Relaxed structures from a DFT study of interstitial C in GaAs (F-43m)

They can include metastable forms and reference structures, such as a clean host or a free molecule. Learned potentials proposed many of the starting structures, and made any amorphous part.

A periodic cell (As108CGa108, charge +1, net moment 1 μB), relaxed in HSE06:
217
Lattice="0 0 -17.0037 17.0042 0 0 0 -17.0043 0" pbc="T T T"
Ga 2.819 -14.19 -16.997
Ga 14.233 -14.229 -16.978
Ga 5.612 -11.362 -16.978
Ga 0.02 -11.348 -16.992
Ga 0.014 -5.659 -17.002
Ga 5.63 -5.636 -16.994
Ga 2.834 -2.826 -16.999
Ga 0.007 -0.025 -16.994
Ga 5.67 -0.003 -17.001
Ga 11.338 -0.006 -16.999
Ga 11.605 -11.544 -16.788
As 9.874 -7.194 -15.695
As 1.413 -15.607 -15.577
As 7.086 -15.588 -15.581
As 12.756 -15.597 -15.58
As 4.214 -12.776 -15.565
As 9.905 -12.77 -15.569
As 15.61 -12.766 -15.574
As 1.422 -9.92 -15.58
As 4.24 -7.081 -15.582
As 15.607 -7.074 -15.575
As 7.087 -4.257 -15.59
As 12.738 -4.27 -15.595
As 1.421 -4.244 -15.582
As 4.259 -1.421 -15.583
As 9.919 -1.42 -15.586
As 15.578 -1.428 -15.583
As 7.004 -9.957 -15.531
As 12.854 -9.899 -15.51
Ga 0.011 -14.189 -14.152
Ga 5.663 -14.176 -14.164
Ga 11.341 -14.189 -14.151
Ga 2.818 -11.344 -14.15
Ga 8.498 -11.327 -14.15
Ga 0.015 -8.501 -14.161
Ga 11.311 -8.506 -14.184
Ga 2.832 -5.662 -14.163
Ga 8.509 -5.722 -14.223
Ga 14.165 -5.669 -14.17
Ga 5.676 -2.839 -14.165
Ga 11.332 -2.845 -14.172
Ga 17.002 -2.836 -14.166
Ga 2.841 -0.009 -14.163
Ga 8.504 -0.005 -14.168
Ga 14.17 -0.012 -14.159
Ga 14.236 -11.362 -14.107
Ga 5.63 -8.494 -14.136
As 7.085 -12.76 -12.751
As 7.087 -7.089 -12.759
As 12.739 -7.092 -12.77
As 9.909 -4.282 -12.785
As 15.582 -4.253 -12.755
As 4.254 -4.25 -12.752
As 1.416 -1.42 -12.751
As 7.089 -1.419 -12.752
As 12.746 -1.426 -12.752
As 4.254 -15.594 -12.746
As 9.918 -15.596 -12.744
As 15.584 -15.596 -12.745
As 1.413 -12.763 -12.734
As 12.757 -12.76 -12.743
As 4.234 -9.927 -12.735
As 9.922 -9.921 -12.747
As 15.618 -9.912 -12.722
As 1.421 -7.08 -12.745
Ga 2.841 -14.178 -11.327
Ga 8.503 -14.174 -11.331
Ga 14.17 -14.182 -11.324
Ga 0.008 -11.347 -11.31
Ga 5.67 -11.339 -11.332
Ga 11.339 -11.341 -11.329
Ga 2.834 -8.499 -11.327
Ga 8.499 -8.501 -11.334
Ga 14.161 -8.501 -11.341
Ga 5.676 -5.664 -11.341
Ga 11.332 -5.67 -11.346
Ga 17.001 -5.665 -11.337
Ga 2.835 -2.835 -11.336
Ga 8.507 -2.847 -11.35
Ga 14.17 -2.835 -11.336
Ga 0.002 -0.005 -11.331
Ga 5.673 -0.005 -11.331
Ga 11.337 -0.008 -11.329
As 1.416 -15.59 -9.916
As 7.088 -15.589 -9.916
As 12.746 -15.589 -9.91
As 4.259 -12.758 -9.915
As 9.919 -12.755 -9.916
As 15.578 -12.758 -9.909
As 1.424 -9.919 -9.919
As 7.086 -9.919 -9.919
As 12.752 -9.919 -9.919
As 4.259 -7.08 -9.924
As 9.919 -7.084 -9.922
As 15.578 -7.081 -9.929
As 1.416 -4.249 -9.922
As 7.088 -4.249 -9.923
As 12.746 -4.249 -9.928
As 4.251 -1.417 -9.919
As 9.913 -1.417 -9.919
As 15.585 -1.417 -9.919
Ga 8.507 -16.991 -8.489
Ga 5.676 -14.176 -8.497
Ga 11.332 -14.169 -8.491
Ga 17.002 -14.175 -8.5
Ga 2.834 -11.341 -8.51
Ga 8.499 -11.338 -8.503
Ga 14.161 -11.337 -8.496
Ga 0.008 -8.494 -8.526
Ga 5.67 -8.5 -8.506
Ga 11.339 -8.498 -8.509
Ga 2.841 -5.662 -8.511
Ga 8.503 -5.665 -8.507
Ga 14.169 -5.658 -8.512
Ga 0.002 -2.831 -8.505
Ga 5.673 -2.829 -8.507
Ga 11.337 -2.828 -8.508
Ga 2.836 -0.001 -8.501
Ga 14.17 -0.001 -8.501
As 4.254 -15.589 -7.086
As 9.909 -15.556 -7.054
As 15.582 -15.586 -7.084
As 1.422 -12.759 -7.092
As 7.087 -12.75 -7.08
As 12.739 -12.747 -7.068
As 4.234 -9.91 -7.104
As 9.922 -9.917 -7.092
As 15.618 -9.927 -7.116
As 1.413 -7.075 -7.105
As 7.085 -7.078 -7.087
As 12.756 -7.079 -7.094
As 4.254 -4.243 -7.093
As 9.918 -4.243 -7.093
As 15.583 -4.243 -7.093
As 1.416 -1.414 -7.087
As 7.088 -1.414 -7.087
As 12.746 -1.408 -7.086
Ga 5.677 -17 -5.672
Ga 11.332 -16.994 -5.666
Ga 2.832 -14.177 -5.674
Ga 14.165 -14.17 -5.668
Ga 0.015 -11.339 -5.677
Ga 5.629 -11.347 -5.702
Ga 11.311 -11.332 -5.653
Ga 2.818 -8.496 -5.687
Ga 8.499 -8.511 -5.688
Ga 14.236 -8.479 -5.73
Ga 0.011 -5.651 -5.685
Ga 5.662 -5.662 -5.674
Ga 11.339 -5.652 -5.684
Ga 2.841 -2.825 -5.674
Ga 8.503 -2.83 -5.671
Ga 14.168 -2.824 -5.677
Ga 17.001 0.001 -5.671
Ga 8.51 -14.116 -5.614
As 1.421 -15.596 -4.256
As 4.24 -12.758 -4.255
As 15.608 -12.766 -4.263
As 1.421 -9.919 -4.258
As 7.004 -9.881 -4.31
As 12.855 -9.941 -4.327
As 4.213 -7.062 -4.274
As 9.905 -7.072 -4.266
As 15.61 -7.073 -4.264
As 7.085 -4.25 -4.258
As 1.412 -4.231 -4.261
As 12.756 -4.244 -4.257
As 4.259 -1.413 -4.256
As 9.919 -1.414 -4.252
As 15.577 -1.407 -4.255
As 7.088 -15.58 -4.248
As 12.738 -15.569 -4.244
As 9.873 -12.643 -4.143
Ga 11.609 -8.298 -3.047
Ga 5.613 -8.476 -2.86
Ga 14.233 -5.61 -2.857
Ga 14.16 -16.998 -2.835
Ga 0.015 -14.18 -2.835
Ga 5.631 -14.203 -2.842
Ga 11.309 -14.154 -2.83
Ga 2.832 -11.338 -2.835
Ga 8.263 -11.263 -2.766
Ga 14.231 -11.337 -2.834
Ga 0.019 -8.491 -2.845
Ga 8.5 -5.651 -2.825
Ga 2.818 -5.649 -2.841
Ga 0.007 -2.81 -2.842
Ga 5.67 -2.831 -2.837
Ga 11.339 -2.828 -2.838
Ga 2.834 -0.009 -2.837
Ga 8.499 -0.001 -2.835
As 7.007 -7.03 -1.454
As 4.235 -15.605 -1.41
As 9.922 -15.592 -1.415
As 15.616 -15.616 -1.424
As 1.422 -12.76 -1.417
As 7.007 -12.805 -1.381
As 12.849 -12.823 -1.437
As 4.244 -9.919 -1.417
C 8.93 -9.915 -1.421
As 10.711 -9.921 -1.414
As 15.624 -9.92 -1.417
As 1.421 -7.078 -1.417
As 12.85 -7.016 -1.398
As 4.235 -4.233 -1.426
As 9.922 -4.246 -1.419
As 15.616 -4.222 -1.41
As 1.423 -1.417 -1.418
As 7.086 -1.417 -1.417
As 12.752 -1.417 -1.417
Ga 8.264 -8.575 -0.068
Ga 8.499 -14.187 -0.01
Ga 2.832 -8.501 0.001
Ga 14.23 -8.503 0.001
Ga 11.31 -5.686 -0.006
Ga 8.499 -2.833 0.001
Ga 14.16 -2.841 0.001

A periodic cell (As108CGa108, net moment 2 μB), relaxed in HSE06:
217
Lattice="0 0 -17.0037 17.0042 0 0 0 -17.0043 0" pbc="T T T"
Ga 2.813 -14.191 -16.995
Ga 14.244 -14.235 -16.985
Ga 5.609 -11.367 -16.972
Ga 0.013 -11.345 -16.993
Ga 2.832 -8.5 -17.002
Ga 14.21 -8.502 -17.002
Ga 0.012 -5.658 -16.998
Ga 5.623 -5.629 -16.998
Ga 2.832 -2.823 -16.998
Ga 14.156 -2.843 -17.002
Ga 0.009 -0.03 -16.993
Ga 5.672 -0.001 -17
Ga 11.336 0.001 -17
Ga 11.609 -11.509 -16.83
As 9.859 -7.218 -15.72
As 1.411 -15.61 -15.574
As 7.088 -15.583 -15.582
As 12.758 -15.592 -15.581
As 4.205 -12.778 -15.56
As 15.613 -12.769 -15.569
As 9.914 -12.749 -15.59
As 1.419 -9.918 -15.579
As 4.238 -7.078 -15.579
As 15.604 -7.076 -15.577
As 7.088 -4.26 -15.589
As 12.732 -4.276 -15.599
As 1.421 -4.241 -15.579
As 4.262 -1.421 -15.58
As 9.918 -1.419 -15.587
As 15.574 -1.427 -15.581
As 6.983 -9.948 -15.526
As 12.868 -9.921 -15.499
Ga 0.011 -14.188 -14.151
Ga 5.663 -14.174 -14.164
Ga 11.336 -14.171 -14.167
Ga 8.493 -11.321 -14.168
Ga 0.013 -8.497 -14.159
Ga 11.313 -8.515 -14.209
Ga 2.832 -5.661 -14.162
Ga 8.522 -5.74 -14.241
Ga 14.162 -5.67 -14.172
Ga 5.681 -2.84 -14.165
Ga 11.332 -2.849 -14.174
Ga 16.999 -2.835 -14.165
Ga 2.843 -0.01 -14.161
Ga 8.505 0 -14.169
Ga 14.164 -0.009 -14.159
Ga 14.248 -11.353 -14.1
Ga 2.814 -11.343 -14.147
Ga 5.622 -8.497 -14.129
As 9.922 -15.588 -12.75
As 7.088 -12.756 -12.755
As 9.92 -9.92 -12.756
As 7.088 -7.088 -12.763
As 12.733 -7.096 -12.777
As 9.906 -4.287 -12.789
As 15.579 -4.252 -12.754
As 4.257 -4.248 -12.75
As 7.091 -1.418 -12.751
As 12.743 -1.426 -12.752
As 4.256 -15.594 -12.744
As 15.581 -15.595 -12.743
As 1.411 -12.764 -12.728
As 12.759 -12.756 -12.745
As 4.227 -9.926 -12.728
As 15.629 -9.911 -12.711
As 1.421 -7.077 -12.743
As 1.415 -1.42 -12.75
Ga 11.332 -5.673 -11.35
Ga 8.51 -2.849 -11.351
Ga 2.843 -14.177 -11.324
Ga 8.504 -14.169 -11.333
Ga 14.164 -14.179 -11.325
Ga 0.011 -11.345 -11.302
Ga 5.672 -11.338 -11.333
Ga 11.336 -11.338 -11.335
Ga 2.832 -8.497 -11.324
Ga 8.501 -8.502 -11.339
Ga 14.158 -8.5 -11.344
Ga 5.681 -5.664 -11.342
Ga 16.998 -5.663 -11.336
Ga 2.836 -2.834 -11.335
Ga 14.167 -2.834 -11.336
Ga 0.001 -0.003 -11.331
Ga 5.676 -0.004 -11.329
Ga 11.335 -0.003 -11.331
As 1.416 -15.588 -9.914
As 7.091 -15.587 -9.916
As 12.743 -15.587 -9.908
As 4.262 -12.758 -9.913
As 9.918 -12.751 -9.915
As 15.574 -12.757 -9.906
As 1.428 -9.918 -9.917
As 7.088 -9.918 -9.918
As 12.749 -9.918 -9.919
As 4.262 -7.078 -9.923
As 9.919 -7.084 -9.922
As 15.574 -7.079 -9.929
As 1.415 -4.247 -9.922
As 7.091 -4.248 -9.921
As 12.744 -4.249 -9.928
As 4.252 -1.416 -9.918
As 9.913 -1.415 -9.918
As 15.583 -1.416 -9.918
Ga 8.51 -16.987 -8.485
Ga 14.167 -17.003 -8.5
Ga 5.681 -14.172 -8.494
Ga 11.331 -14.164 -8.486
Ga 16.999 -14.173 -8.499
Ga 2.833 -11.34 -8.51
Ga 8.501 -11.334 -8.497
Ga 14.157 -11.336 -8.492
Ga 0.01 -8.492 -8.531
Ga 5.672 -8.498 -8.503
Ga 11.337 -8.498 -8.502
Ga 2.843 -5.66 -8.511
Ga 8.504 -5.667 -8.503
Ga 14.164 -5.658 -8.51
Ga 0.001 -2.829 -8.504
Ga 5.676 -2.828 -8.506
Ga 11.335 -2.829 -8.506
Ga 2.836 0.001 -8.5
As 4.256 -15.587 -7.085
As 15.579 -15.584 -7.082
As 1.421 -12.759 -7.092
As 7.088 -12.748 -7.074
As 12.733 -12.74 -7.06
As 4.229 -9.909 -7.106
As 9.921 -9.916 -7.082
As 15.626 -9.925 -7.124
As 1.413 -7.072 -7.108
As 7.088 -7.08 -7.081
As 12.758 -7.079 -7.09
As 4.255 -4.241 -7.092
As 9.922 -4.246 -7.087
As 15.581 -4.241 -7.092
As 1.415 -1.412 -7.086
As 7.091 -1.413 -7.086
As 12.744 -1.406 -7.085
As 9.906 -15.549 -7.047
Ga 5.681 -16.996 -5.67
Ga 11.332 -16.989 -5.662
Ga 16.999 -17.001 -5.67
Ga 2.832 -14.176 -5.673
Ga 14.162 -14.166 -5.664
Ga 0.012 -11.339 -5.676
Ga 5.625 -11.339 -5.703
Ga 2.814 -8.494 -5.688
Ga 8.494 -8.515 -5.668
Ga 14.245 -8.485 -5.732
Ga 5.663 -5.662 -5.672
Ga 11.336 -5.663 -5.67
Ga 0.012 -5.649 -5.685
Ga 2.843 -2.822 -5.674
Ga 8.504 -2.831 -5.667
Ga 14.164 -2.824 -5.676
Ga 8.521 -14.098 -5.595
Ga 11.311 -11.323 -5.629
As 1.421 -15.595 -4.257
As 4.238 -12.758 -4.256
As 15.603 -12.761 -4.258
As 1.419 -9.918 -4.257
As 6.991 -9.89 -4.307
As 12.865 -9.92 -4.334
As 4.207 -7.059 -4.275
As 15.613 -7.067 -4.267
As 7.088 -4.253 -4.254
As 1.413 -4.226 -4.262
As 12.759 -4.244 -4.254
As 4.262 -1.41 -4.256
As 15.575 -1.405 -4.255
As 7.088 -15.575 -4.246
As 12.734 -15.562 -4.239
As 9.914 -7.085 -4.249
As 9.919 -1.412 -4.25
As 9.862 -12.621 -4.118
Ga 11.612 -8.324 -3.012
Ga 5.612 -8.471 -2.864
Ga 8.501 -16.999 -2.832
Ga 14.158 -16.994 -2.833
Ga 0.013 -14.178 -2.837
Ga 5.624 -14.207 -2.836
Ga 11.312 -14.132 -2.821
Ga 2.832 -11.336 -2.834
Ga 14.211 -11.336 -2.832
Ga 0.013 -8.492 -2.842
Ga 8.494 -5.665 -2.819
Ga 2.815 -5.646 -2.84
Ga 14.249 -5.598 -2.849
Ga 0.012 -2.802 -2.842
Ga 5.671 -2.831 -2.836
Ga 11.337 -2.833 -2.836
Ga 2.833 -0.009 -2.837
Ga 8.262 -11.226 -2.721
As 4.228 -15.609 -1.408
As 9.92 -15.583 -1.414
As 15.627 -15.625 -1.423
As 1.419 -12.759 -1.416
As 6.987 -12.809 -1.388
As 12.864 -12.837 -1.417
As 4.244 -9.918 -1.416
C 8.91 -9.921 -1.412
As 10.742 -9.878 -1.382
As 15.615 -9.918 -1.416
As 1.419 -7.077 -1.416
As 6.987 -7.024 -1.446
As 12.869 -6.998 -1.418
As 9.921 -4.253 -1.418
As 4.227 -4.226 -1.425
As 15.629 -4.208 -1.409
As 1.428 -1.415 -1.416
As 7.088 -1.416 -1.416
As 12.749 -1.415 -1.416
Ga 8.248 -8.613 -0.108
Ga 8.493 -14.169 -0.014
Ga 11.312 -5.709 -0.014
Ga 8.501 -2.838 0
